LiTlSe<sub>2</sub> in No. 122 was studied in GW (G0W0 from r²SCAN), where its calculated widest gap in the density of states around E<sub>F</sub> equals 1.782 eV and its calculated HOMO-LUMO gap equals 1.782 eV.
Fe substituting for Al in In2AlAs3 in P21 (1 in 4) was studied in HSE06, where its calculated widest gap in the density of states around E<sub>F</sub> equals 0.863 eV, its calculated HOMO-LUMO gap equals 0.863 eV, its net spin magnetic moment per cell equals 5 Bohr magnetons and its largest atomic spin magnetic moment equals 3.799 Bohr magnetons.